{"compound": "pristine TiN(100)", "system": "WOCl4 adsorbed on a full inhibitor layer of aniline (bound by aniline → C6H6N* + ½ H2; 4.5 per nm²), less one molecule per cell,, A = 1.78 nm², P = 10 Pa", "method": "transition-state theory on optB88-vdW//r2SCAN+rVV10", "remark": "not checked against measurements; with estimated vibrations", "base-10 logarithm of the equilibrium fractional coverage of the intact adsorbate at 400 °C, without reactions": 0.0}
{"compound": "amorphous HfO2 with 6.7 OH per nm²", "system": "Hf(NO3)4 adsorbed on a full inhibitor layer of bis(dimethylamino)dimethylsilane (bound by SiMe2(NMe2)2 + H* → SiC4H12N* + C2H7N; 1.7 per nm²), 1.19 nm² cell, gas at 10 Pa", "method": "transition-state theory on r2SCAN+rVV10", "remark": "not checked against measurements; one patch of a glass that a learned potential made; with estimated vibrations", "base-10 logarithm of the equilibrium fractional coverage of the intact adsorbate at 250 °C, without reactions": -8.6}
{"compound": "α-cristobalite SiO2(101) with 4.9 OCH3 per nm²", "system": "tricarbonyl(trimethylenemethane)ruthenium adsorbed, 1.63 nm² cell, gas at 10 Pa", "method": "transition-state theory on HSE06-D3(BJ)//r2SCAN+rVV10", "remark": "not checked against measurements", "base-10 logarithm of the equilibrium fractional coverage of the intact adsorbate at 250 °C, without reactions": -8.8}
{"compound": "bare W(110)", "system": "tris(tert-butoxy)(hydroxy)silane adsorbed on a full inhibitor layer of aniline (bound by aniline → C6H6N* + ½ H2; 2.7 per nm²), less one molecule per cell,, 1.48 nm² cell, gas at 10 Pa", "method": "transition-state theory on rev-vdW-DF2//r2SCAN+rVV10", "remark": "not checked against measurements; with estimated vibrations", "base-10 logarithm of the equilibrium fractional coverage of the intact adsorbate at 250 °C, without reactions": -3.7}
{"compound": "bare Ru(0001)", "system": "tricarbonyl(trimethylenemethane)ruthenium adsorbed on a full inhibitor layer of CF3C2H4SH (bound by CF3C2H4SH → C3H4SF3* + ½ H2; 5.7 per nm²), 1.57 nm² cell, gas at 10 Pa", "method": "transition-state theory on r2SCAN+rVV10", "remark": "not checked against measurements; with estimated vibrations", "base-10 logarithm of the equilibrium fractional coverage of the intact adsorbate at 250 °C, without reactions": -11.5}
{"compound": "bare (111) face of copper", "system": "H2O adsorbed on a full inhibitor layer of CF3COOH (bound by CF3COOH → C2O2F3* + ½ H2; 6.1 per nm²), A = 1.48 nm², P = 10 Pa", "method": "transition-state theory on r2SCAN+rVV10", "remark": "this method missed its lab check on layers' densities and losses; includes a rearrangement of the surface", "base-10 logarithm of the equilibrium fractional coverage of the intact adsorbate at 250 °C, without reactions": -3.9}